DFT results

Within DFT-PBE, In₂GaSb₃ in I-4m2 is found to have a calculated band-gap energy of 0.00 eV.